{"formula": "hydrolysis of the Si–N bond in the silicon nitride cluster model SiF3-N(SiH3)2 by water in aqueous solution", "case": "extra explicit H2O: 3, medium: pure water, mechanism: associative", "xc": "DLPNO-CCSD(T)/CBS//B3LYP-D4 plus ωB97M-V/SMD solvation", "remark": "this method missed its lab check; ωB97M-V's Si-N barriers are far below those from measured etch rates", "ΔG‡ at 25 °C (maximum rise in G from the reactants or any prior minimum) [kJ mol⁻¹]": 45.9, "log10 of the pseudo-first-order Eyring rate constant per bond in s⁻¹ at 25 °C in pure water": 4.7}
{"formula": "the aqueous cleavage of the Ge-Si bond of Ge(SiH3)2F-SiH3 (a cluster model of SiGe) by water", "case": "3 further explicit waters, in pure water, associative path", "xc": "PBE0-D3(BJ)/SMD//B3LYP-D4", "remark": "this method missed its lab check; ωB97M-V's barriers for Ge and SiGe are far above those from measured etch rates", "ΔG‡ at 25 °C (maximum rise in G from the reactants or any prior minimum) [kJ mol⁻¹]": 160.3, "log10 of the pseudo-first-order Eyring rate constant per bond in s⁻¹ at 25 °C in pure water": -15.3}
{"formula": "aqueous cleavage of the Si-F bond of Si(OSiH3)3-F (a cluster model of fluorinated SiO2) by H3PO4", "case": "3 extra explicit H2O, [etchant] = 1 M, associative pathway", "xc": "PBE0-D3(BJ)/SMD//B3LYP-D4", "remark": "this method missed its lab check", "ΔG‡ at 25 °C (maximum rise in G from the reactants or any prior minimum) [kJ mol⁻¹]": 71.3, "log10 of the Eyring rate constant per bond (s⁻¹) at 25 °C and 1 M etchant": 0.3}
{"formula": "aqueous Si-O scission with H2SO4 as the etching species (Si(OH)2F-OSi(OH)3 cluster for SiO2)", "case": "associative reaction path, 1 M etchant as a preformed complex, 3 added explicit waters", "xc": "ωB97M-V/SMD//B3LYP-D4", "remark": "this method missed its lab check", "ΔG‡ at 25 °C (maximum rise in G from the reactants or any prior minimum) [kJ mol⁻¹]": 71.2, "log10 of the pseudo-first-order Eyring rate constant per bond in s⁻¹ at 25 °C and 1 mol/L preassociated etchant": 0.3}
{"formula": "aqueous Si(OH)3-CH2SiH3 + H3PO4 reaction (Si-C cleavage, SiC or SiCO cluster model)", "case": "extra explicit waters: 3, etchant: 1 M, mechanism: direct (no adduct), path: alternative to the lowest found", "xc": "ωB97M-V/SMD//B3LYP-D4", "remark": "this method missed its lab check", "ΔG‡ at 25 °C (maximum rise in G from the reactants or any prior minimum) [kJ mol⁻¹]": 154.0}
{"formula": "aqueous Si-N scission with HF as the etching species (Si(OH)3-NHBH2 cluster for SiBN)", "case": "3 extra explicit H2O, [etchant] = 1 M, associative pathway", "xc": "PBE0-D3(BJ)/SMD//B3LYP-D4", "remark": "this method missed its lab check; ωB97M-V's Si-N barriers are far below those from measured etch rates", "ΔG‡ at 25 °C (maximum rise in G from the reactants or any prior minimum) [kJ mol⁻¹]": 69.3, "log10 of the Eyring rate constant per bond (s⁻¹) at 25 °C and 1 M etchant": 0.7}
{"formula": "aqueous oxidation of the Si-P bond of SiH2(OH)-PH2 (a cluster model of phosphorus-doped silicon) by H2O2", "case": "extra explicit H2O: 3, etchant: 1 mol/L, reaction type: multistep oxidation", "xc": "DLPNO-CCSD(T)/CBS//B3LYP-D4 plus ωB97M-V/SMD solvation", "remark": "this method missed its lab check; leaves out a competing branch in which the oxidant splits", "ΔG‡ at 25 °C (maximum rise in G from the reactants or any prior minimum) [kJ mol⁻¹]": 96.5, "log10 of the Eyring rate constant per bond (s⁻¹) at 25 °C and 1 M etchant": -4.1}
{"formula": "aqueous In-O scission with HF as the etching species (In(OH)2(H2O)-OIn(OH)2(H2O) cluster for In2O3)", "case": "pathway other than the lowest located, new ligand first coordinates at the metal center, 3 additional waters treated explicitly, 1 molar etchant", "xc": "LC-ωPBE-D3(BJ)/SMD//B3LYP-D4", "remark": "this method missed its lab check; the metal has fewer neighbors than in many solids, so may react far more easily than its film; the metal may hold too few waters; ωB97M-V's barriers on metals are below measured ones; forms with a further bridge, which can be much lower, were left out", "ΔG‡ at 25 °C (maximum rise in G from the reactants or any prior minimum) [kJ mol⁻¹]": 57.3}
{"formula": "the aqueous cleavage of the Si-N bond of SiF3-NHSiH3 (a cluster model of silicon nitride) by NH2O⁻", "case": "3 further explicit waters, etchant at 1 mol/L, an alternative to the lowest path found, associative path", "xc": "ωB97M-V/C-PCM//B3LYP-D4", "remark": "this method missed its lab check; rough, as a constrained structure stands in for a saddle; ωB97M-V's Si-N barriers are far below those from measured etch rates", "ΔG‡ at 25 °C (maximum rise in G from the reactants or any prior minimum) [kJ mol⁻¹]": 34.9}
{"formula": "cleavage of the Ga–O bond in the Ga(OH)2(H2O)–OIn(OH)2(H2O) cluster (a model of In, Ga, Zn or Sn oxide, e.g. IGZO or ITO) by aqueous HF", "case": "3 additional explicit water molecules, 1 M etchant, pathway in which the metal first binds the incoming group", "xc": "PBE0-D3(BJ)/SMD//B3LYP-D4", "remark": "this method missed its lab check; the metal has fewer neighbors than in many solids, so may react far more easily than its film; the metal may hold too few waters; ωB97M-V's barriers on metals are below measured ones; forms with a further bridge, which can be much lower, were left out", "ΔG‡ at 25 °C (maximum rise in G from the reactants or any prior minimum) [kJ mol⁻¹]": 33.1, "log10 of the Eyring rate constant per bond (s⁻¹) at 25 °C and 1 M etchant": 7.0}
{"formula": "Al–O bond cleavage in the Al silicate cluster model [Al(OH)3-OSi(OH)3]⁻ by HF2⁻ in aqueous solution", "case": "3 additional explicit water molecules, 1 M etchant, pathway in which the metal first binds the incoming group", "xc": "ωB97M-V/C-PCM//B3LYP-D4", "remark": "this method missed its lab check; continuum solvation is poor at so high a charge; the metal has fewer neighbors than in many solids, so may react far more easily than its film; the metal may hold too few waters; ωB97M-V's barriers on metals are below measured ones; forms with a further bridge, which can be much lower, were left out", "ΔG‡ at 25 °C (maximum rise in G from the reactants or any prior minimum) [kJ mol⁻¹]": 43.8, "log10 of the Eyring rate constant per bond (s⁻¹) at 25 °C and 1 M etchant": 5.1}
{"formula": "aqueous Si–N bond cleavage by HF at a Si(OH)-NH corner site of the Si4(NH)6 cage model of silicon nitride (other corners H-terminated)", "case": "3 extra explicit H2O, [etchant] = 1 M, associative alternative to the lowest pathway found", "xc": "PBE0-D3(BJ)/SMD//B3LYP-D4", "remark": "this method missed its lab check; ωB97M-V's Si-N barriers are far below those from measured etch rates", "ΔG‡ at 25 °C (maximum rise in G from the reactants or any prior minimum) [kJ mol⁻¹]": 50.8}
{"formula": "aqueous-phase oxidation of SiH2(OH)-Ge(GeH3)3 (a cluster representing SiGe) at the Si-Ge bond by the HO2⁻ ion", "case": "extra explicit H2O: 3, etchant: 1 mol/L, reaction type: multistep oxidation", "xc": "LC-ωPBE-D3(BJ)/SMD//B3LYP-D4", "remark": "this method missed its lab check; ωB97M-V's barriers for Ge and SiGe are far above those from measured etch rates", "ΔG‡ at 25 °C (maximum rise in G from the reactants or any prior minimum) [kJ mol⁻¹]": 46.7, "log10 of the Eyring rate constant per bond (s⁻¹) at 25 °C and 1 M etchant": 4.6}
{"formula": "Si-Si bond cleavage by aqueous HF2⁻ in the Si(OSiH3)(SiH3)2-SiH3 cluster model of silicon beneath its native oxide", "case": "3 extra explicit H2O, [etchant] = 1 M, direct route, no adduct", "xc": "ωB97M-V/SMD//B3LYP-D4", "remark": "this method missed its lab check; B3LYP-D4 and ωB97M-V disagree, so the saddle may be misplaced; a lower path may exist", "ΔG‡ at 25 °C (maximum rise in G from the reactants or any prior minimum) [kJ mol⁻¹]": 95.3, "log10 of the Eyring rate constant per bond (s⁻¹) at 25 °C and 1 M etchant": -3.9, "log10 of the dilute-limit bimolecular TST rate constant per bond in M⁻¹ s⁻¹ at 25 °C": -3.9}
{"formula": "the aqueous cleavage of the Si-O bond of SiF3-OB(OH)3⁻ (a cluster model of borosilicate glass) by H3PO4", "case": "3 further explicit waters, etchant at 1 mol/L, associative path", "xc": "ωB97M-V/C-PCM//B3LYP-D4", "remark": "this method missed its lab check", "ΔG‡ at 25 °C (maximum rise in G from the reactants or any prior minimum) [kJ mol⁻¹]": 38.8, "log10 of the Eyring rate constant per bond (s⁻¹) at 25 °C and 1 M etchant": 6.0}
{"formula": "wet-etch reaction in which liquid water breaks the Si-Si bond of silicon modeled as a Si(OH)3-SiH3 cluster", "case": "in pure water, 6 extra waters treated explicitly, associative pathway other than the most favorable one found", "xc": "LC-ωPBE-D3(BJ)/SMD//B3LYP-D4", "remark": "this method missed its lab check", "ΔG‡ at 25 °C (maximum rise in G from the reactants or any prior minimum) [kJ mol⁻¹]": 103.0}
{"formula": "aqueous cleavage of the Si-Cl bond of Si(OSiH3)(OH)2-Cl (a cluster model of SiO2 with leftover Cl) by water (helped by HF)", "case": "3 extra explicit H2O, [etchant] = 1 M, associative pathway", "xc": "PBE0-D3(BJ)/SMD//B3LYP-D4", "remark": "this method missed its lab check", "ΔG‡ at 25 °C (maximum rise in G from the reactants or any prior minimum) [kJ mol⁻¹]": 50.4, "log10 of the Eyring rate constant per bond (s⁻¹) at 25 °C and 1 M etchant": 4.0}
{"formula": "aqueous cleavage of the Ga-O bond of Ga(OH)2(H2O)-OSn(OH)3 (a cluster model of an oxide of In, Ga, Zn or Sn, such as IGZO or ITO) by HF with H3O⁺", "case": "via initial addition of the incoming ligand to the metal, 1 M etchant as a preformed complex, 3 added explicit waters", "xc": "ωB97M-V/C-PCM//B3LYP-D4", "remark": "this method missed its lab check; the metal has fewer neighbors than in many solids, so may react far more easily than its film; the metal may hold too few waters; ωB97M-V's barriers on metals are below measured ones; forms with a further bridge, which can be much lower, were left out", "ΔG‡ at 25 °C (maximum rise in G from the reactants or any prior minimum) [kJ mol⁻¹]": 26.0, "log10 of the pseudo-first-order Eyring rate constant per bond in s⁻¹ at 25 °C and 1 mol/L preassociated etchant": 8.2}
{"formula": "the aqueous cleavage of the Si-N bond of Si(OH)3-N(SiH3)2 (a cluster model of silicon nitride) by water (helped by F⁻)", "case": "3 further explicit waters, etchant at 1 mol/L, an alternative to the lowest path found, associative path", "xc": "PBE0-D3(BJ)/SMD//B3LYP-D4", "remark": "this method missed its lab check; ωB97M-V's Si-N barriers are far below those from measured etch rates", "ΔG‡ at 25 °C (maximum rise in G from the reactants or any prior minimum) [kJ mol⁻¹]": 99.3}
{"formula": "OH⁻-mediated Y–O bond scission in the Y2O3 model cluster Y(OH)2(H2O)-OY(OH)2(H2O) in water", "case": "3 extra explicit H2O, [etchant] = 1 M, hydrolysis pathway", "xc": "ωB97M-V/SMD//B3LYP-D4", "remark": "this method missed its lab check; the metal has fewer neighbors than in many solids, so may react far more easily than its film; the metal may hold too few waters; ωB97M-V's barriers on metals are below measured ones; forms with a further bridge, which can be much lower, were left out", "ΔG‡ at 25 °C (maximum rise in G from the reactants or any prior minimum) [kJ mol⁻¹]": 37.8, "log10 of the Eyring rate constant per bond (s⁻¹) at 25 °C and 1 M etchant": 6.2}
{"formula": "neutral aqueous hydrolysis of InF2(H2O)–OIn(OH)2(H2O) (a cluster mimicking In2O3) at the In–O bond", "case": "hydrolysis in pure water, 3 additional explicit water molecules", "xc": "LC-ωPBE-D3(BJ)/SMD//B3LYP-D4", "remark": "this method missed its lab check; the metal has fewer neighbors than in many solids, so may react far more easily than its film; the metal may hold too few waters; ωB97M-V's barriers on metals are below measured ones; forms with a further bridge, which can be much lower, were left out", "ΔG‡ at 25 °C (maximum rise in G from the reactants or any prior minimum) [kJ mol⁻¹]": 48.4, "log10 of the pseudo-first-order Eyring rate constant per bond in s⁻¹ at 25 °C in pure water": 4.3}
{"formula": "aqueous oxidation of the Si-Si bond of Si(SiH3)(SnH3)(OH)-SiH3 (a cluster model of SiGeSn) by HO2⁻", "case": "extra explicit H2O: 3, etchant: 1 mol/L, reaction type: multistep oxidation", "xc": "ωB97M-V/SMD//B3LYP-D4", "remark": "this method missed its lab check; a lower path may exist", "ΔG‡ at 25 °C (maximum rise in G from the reactants or any prior minimum) [kJ mol⁻¹]": 51.2, "log10 of the Eyring rate constant per bond (s⁻¹) at 25 °C and 1 M etchant": 3.8, "log10 of the dilute-limit bimolecular TST rate constant per bond in M⁻¹ s⁻¹ at 25 °C": 6.6}
{"formula": "the aqueous cleavage of the Si-O bond of Si(OH)2-O in the ring Si(OH)2O(Si(OH)2O)2 (a cluster model of strained SiO2) by H3PO4", "case": "3 further explicit waters, etchant at 1 mol/L, an alternative to the lowest path found, associative path", "xc": "LC-ωPBE-D3(BJ)/SMD//B3LYP-D4", "remark": "this method missed its lab check", "ΔG‡ at 25 °C (maximum rise in G from the reactants or any prior minimum) [kJ mol⁻¹]": 74.3}
{"formula": "H3PO4-induced splitting of Si(OSiH3)2(OH)-OSiH3 (SiO2 model cluster) at its Si–O bond with H3O⁺ as co-reactant under aqueous conditions", "case": "3 extra explicit H2O, [preassociated etchant] = 1 M, associative alternative to the lowest-energy path found", "xc": "r2SCAN-D4/SMD//B3LYP-D4", "remark": "this method missed its lab check", "ΔG‡ at 25 °C (maximum rise in G from the reactants or any prior minimum) [kJ mol⁻¹]": 70.0}
{"formula": "OH⁻-mediated Ge–Si bond scission in the SiGe model cluster GeH(GeH3)(SiH3)-SiH3 in water", "case": "3 extra explicit H2O, [etchant] = 1 M, direct route, no adduct", "xc": "ωB97M-V/SMD//B3LYP-D4", "remark": "this method missed its lab check; ωB97M-V's barriers for Ge and SiGe are far above those from measured etch rates", "ΔG‡ at 25 °C (maximum rise in G from the reactants or any prior minimum) [kJ mol⁻¹]": 126.7, "log10 of the Eyring rate constant per bond (s⁻¹) at 25 °C and 1 M etchant": -9.4, "log10 of the dilute-limit bimolecular TST rate constant per bond in M⁻¹ s⁻¹ at 25 °C": -9.4}
{"formula": "Si-N bond breaking by H2O (NH3-assisted, aqueous, Si3N4 cluster model Si(NH2)3-N(SiH3)2)", "case": "3 extra explicit H2O, [etchant] = 1 M, associative pathway", "xc": "ωB97M-V/SMD//B3LYP-D4", "remark": "this method missed its lab check; ωB97M-V's Si-N barriers are far below those from measured etch rates", "ΔG‡ at 25 °C (maximum rise in G from the reactants or any prior minimum) [kJ mol⁻¹]": 75.6, "log10 of the Eyring rate constant per bond (s⁻¹) at 25 °C and 1 M etchant": -0.5, "log10 of the dilute-limit bimolecular TST rate constant per bond in M⁻¹ s⁻¹ at 25 °C": -0.5}
{"formula": "Ge-N scission by H3PO4 at an oxidized Ge nitride surface (aqueous, cluster model Ge(OH)3-NHGe(OH)3)", "case": "3 extra explicit H2O, [etchant] = 1 M, associative pathway", "xc": "ωB97M-V/C-PCM//B3LYP-D4", "remark": "this method missed its lab check", "ΔG‡ at 25 °C (maximum rise in G from the reactants or any prior minimum) [kJ mol⁻¹]": 29.0, "log10 of the Eyring rate constant per bond (s⁻¹) at 25 °C and 1 M etchant": 7.7}
{"formula": "aqueous SiF3-H + HF reaction (Si-H cleavage)", "case": "3 extra explicit H2O, [etchant] = 1 M, associative pathway", "xc": "LC-ωPBE-D3(BJ)/SMD//B3LYP-D4", "remark": "this method missed its lab check", "ΔG‡ at 25 °C (maximum rise in G from the reactants or any prior minimum) [kJ mol⁻¹]": 47.8, "log10 of the Eyring rate constant per bond (s⁻¹) at 25 °C and 1 M etchant": 4.4}
{"formula": "aqueous cleavage of the Si-O bond of Si(CH3)-O at a corner of the cage Si4O6, whose other corners bear H (a cluster model of a low-k organosilicate) by acid hydrolysis with H3O⁺", "case": "3 extra explicit H2O, [etchant] = 1 M, associative alternative to the lowest pathway found", "xc": "PBE0-D3(BJ)/SMD//B3LYP-D4", "remark": "this method missed its lab check; probably too high, as the hydronium must stay beside the bond", "ΔG‡ at 25 °C (maximum rise in G from the reactants or any prior minimum) [kJ mol⁻¹]": 86.4}
{"formula": "the aqueous cleavage of the Si-O bond of Si(OH)3-OSiH3 (a cluster model of SiO2) by F⁻", "case": "2 further explicit waters, etchant at 1 mol/L, associative path", "xc": "r2SCAN-D4/SMD//B3LYP-D4", "remark": "this method missed its lab check", "ΔG‡ at 25 °C (maximum rise in G from the reactants or any prior minimum) [kJ mol⁻¹]": 45.9, "log10 of the Eyring rate constant per bond (s⁻¹) at 25 °C and 1 M etchant": 4.8}
{"formula": "aqueous-phase hydrolytic cleavage of the Ge–F bond of Ge(OH)3-F with H3O⁺ as the acid", "case": "3 extra explicit H2O, [etchant] = 1 M, associative pathway", "xc": "ωB97M-V/SMD//B3LYP-D4", "remark": "this method missed its lab check; probably too high, as the hydronium must stay beside the bond", "ΔG‡ at 25 °C (maximum rise in G from the reactants or any prior minimum) [kJ mol⁻¹]": 70.0, "log10 of the Eyring rate constant per bond (s⁻¹) at 25 °C and 1 M etchant": 0.5, "log10 of the dilute-limit bimolecular TST rate constant per bond in M⁻¹ s⁻¹ at 25 °C": 0.5}
{"formula": "aqueous cleavage of the Ge-O bond of GeF3-OSiH3 (a cluster model of SiGe's oxide) by H2O2 (keeping its O-O bond)", "case": "3 extra explicit H2O, [etchant] = 1 M, associative pathway", "xc": "ωB97M-V/SMD//B3LYP-D4", "remark": "this method missed its lab check", "ΔG‡(25 °C, largest rise from reactants or any earlier minimum, incl. off-path) [kJ mol⁻¹]": 52.6, "log10 of the Eyring rate constant per bond (s⁻¹) at 25 °C and 1 M etchant": 3.6}